Simulation summary

compound  space group  case  method  remark  result
triclinic Cd$_2$MgZn$_3$O$_6$  P1, triclinic  -  DFT-PBEsol  -  hole effective mass m$_h$* harmonically averaged over directions 0.343 m0
rhombohedral Ti$_2$GaC  R-3m, rhombohedral  -  DFT-HSE06  -  volume 13.5 Å^3/atom
hexagonal CuYSn  P6$_3$mc, hexagonal  -  DFT-HSE06  without LO-TO splitting  highest optical phonon frequency at Γ 198 1/cm
monoclinic TlAlPAs  Cm, monoclinic  -  DFT-PBEsol  without LO-TO splitting  highest optical phonon frequency at Γ 407 1/cm
orthorhombic SO$_2$  P2$_1$2$_1$2$_1$, orthorhombic  +4.5% shear strain between [001] and [010]  HSE06+D3  -  lowest optical phonon frequency at Γ (imaginary shown as negative) 46.28 1/cm
monoclinic Fe$_2$Pt$_3$Mn  C2/m, monoclinic  -  DFT-r2SCAN  not the ground state  lowest optical phonon frequency at Γ (imaginary shown as negative) -144.5 1/cm
YPd2Sn  Fm-3m  at 7.5 GPa  PET-OMAD-S (machine-learned potential)  -  lowest optical phonon frequency at Γ (imaginary shown as negative) 89.46 1/cm
ZrTiNbN3  P312  -  DFT-HSE06  -  volume 10.9 Å^3/atom
SrYAgSe3  Cmcm  -  HISS  -  electron effective mass 0.60 m0
cubic Cu$_2$Sn  Fm-3m, cubic  -  r²SCAN-L  -  density of states within about 0.2 eV of the Fermi energy 0.394 states/eV per atom; ⟨v$_F$⟩ 10.80 10⁵ m/s
tetragonal Co$_4$Al$_3$Ge  P4/mmm, tetragonal  -  DFT-HSE06  doubtful  lowest optical phonon frequency at Γ (imaginary shown as negative) 100.2 1/cm
rhombohedral InGa$_2$BP$_4$  R3m, rhombohedral  -  DFT-HSE06  -  calculated minimum direct band gap 0.814 eV
orthorhombic BaMgAl$_2$Ga  F222, orthorhombic  -  optB88-vdW  doubtful: it includes the strain energy of another functional's geometry  excess enthalpy over a mechanical mixture of I-4m2 BaMgGa$_3$ and I-4m2 BaMgAl$_3$ 28.09 meV atom⁻¹
GdAuZn2Ga  I-4m2  -  DFT-PBEsol  -  net spin moment 1.44 μB per atom
hexagonal ZrNiAl  P6$_3$/mmc, hexagonal  -  rev-vdW-DF2  -  density of states within about 0.2 eV of the Fermi energy 0.541 states/eV per atom
CoAgSn2  P-3m1  -  PBEsol+DMFT  -  calculated bandgap energy 0.00 eV
trigonal BaSrZn$_2$In$_2$  P-3m1, trigonal  -  PET-OMat-S (machine-learned potential)  -  c$_{44}$ 12.78 GPa; polycrystalline Poisson's ratio ν (Hill average) 0.269; longitudinal sound velocity v$_l$ (polycrystalline) 3.032 km s⁻¹; speed of sound (shear waves, polycrystal) 1.705 km s⁻¹; θ$_D$ from the mean sound velocity 182.5 K
Pd4Al7In  P-43m  -  DFT (LDA)  -  volume 17.2 Å^3/atom
orthorhombic TaWMo$_2$As$_4$  Pmm2, orthorhombic  -  DFT-r2SCAN  -  density ρ 10.80 g/cm^3; mean nearest-neighbour (NN) spacing 2.558 Å; unit-cell parameter a 3.357 Å; b lattice parameter 6.730 Å; unit-cell parameter c 5.827 Å; average nearest-neighbor distance at the 6-coordinate As site 2.568 Å
trigonal LaScNi$_2$Sn$_2$  P-3m1, trigonal  at 2 GPa  DFT-PBEsol  -  lowest optical phonon frequency at Γ (imaginary shown as negative) 94.54 1/cm
tetragonal Cs$_2$BaCl$_4$  I4/mmm, tetragonal  -  PET-OMat-S (machine-learned potential)  -  heat of formation -2.33 eV/atom
rhombohedral MnFe$_2$Ni  R-3m, rhombohedral  -  HISS  -  density of states within about 0.2 eV of the Fermi energy 0.330 states/eV per atom; spin polarisation near the Fermi level -32.29 %; largest local spin magnetic moment μ$_{spin}$ 4.167 μ_B
tetragonal Ta$_3$Nb$_4$  I4/mmm, tetragonal  -0.8% biaxial strain in the (001) plane  DFT-PBEsol  without LO-TO splitting  highest optical phonon frequency at Γ 207 1/cm
AuPd3  I4/mmm  -  PBEsol+SOC  -  density of states within about 0.2 eV of the Fermi energy 1.565 states/eV per atom; ⟨v$_F$⟩ 2.377 10⁵ m/s